First-principles data

At the r2SCAN+rVV10 level, AuRb3Cl2 (I4/mmm) shows a m_e* (DOS) of 2.1 m0, an effective DOS N_c (T = 300 K) of 7.4e+19 per cm³, an energy separation between the two lowest conduction bands of 1.03 eV, a hole effective mass m_h* of 1.1 m0, a hole density-of-states effective mass of 4.2 m0 and an effective density of states for holes at T = 300 K of 2.1e+20 per cm³.
According to r²SCAN, La3LiSiS7 (P63) has a m_e* (DOS) of 1.7 m0, an effective DOS N_c (T = 300 K) of 5.4e+19 per cm³, an energy separation between the two lowest conduction bands of 0.44 eV, a hole effective mass m_h* of 0.84 m0, a hole density-of-states effective mass of 1.2 m0 and an effective density of states for holes at T = 300 K of 3.1e+19 per cm³.